Calculated properties

compound & space group & functional & remark & result \\
\hline
C$_3$Si$_2$Zr & I$\bar{4}$m2, No. 119 & PET-OMAD-S (machine-learned potential) & doubtful: the cell is unstable against strain in DFT & elastic stiffness c44 13.38 GPa; Poisson's ratio (Voigt–Reuss–Hill average) 0.385 \\
YPd5Ge & P4/mmm & PET-OMAD-S (machine-learned potential) & - & elastic stiffness c44 57.99 GPa; Poisson's ratio (Voigt–Reuss–Hill average) 0.326; v$_L$ (polycrystal) 4.694 km/s; S-wave velocity of the polycrystalline material 2.384 km/s; Debye temperature (elastic) 313.0 K \\
CdIn$_2$MgPt$_2$ & P$\bar{4}$m2, No. 115 & PET-OMAD-S (machine-learned potential) & - & elastic stiffness c44 19.77 GPa; Poisson's ratio (Voigt–Reuss–Hill average) 0.399; v$_L$ (polycrystal) 3.450 km/s; S-wave velocity of the polycrystalline material 1.417 km/s; Debye temperature (elastic) 172.7 K \\
Mg$_2$Pt$_3$Si & R$\bar{3}$m, No. 166 & SevenNet-l3i5 (machine-learned potential) & - & elastic stiffness c44 35.84 GPa; Poisson's ratio (Voigt–Reuss–Hill average) 0.356; v$_L$ (polycrystal) 4.378 km/s; S-wave velocity of the polycrystalline material 2.071 km/s; Debye temperature (elastic) 273.0 K \\